HSE06 predicts that Cu₂HfK₂S₄ (space group C2/m) has a ⟨d_NN⟩ (Hf site, 6-fold coordination) of 2.579 angstrom.
r2SCAN predicts that Cd4HfSiO8 (space group P2/m) has a ⟨d_NN⟩ (Hf site, 6-fold coordination) of 2.075 angstrom.
r2SCAN+rVV10 gives Hf₂TaS₃Se₃ (space group Cm) a ⟨d_NN⟩ (Hf site, 6-fold coordination) of 2.594 angstrom.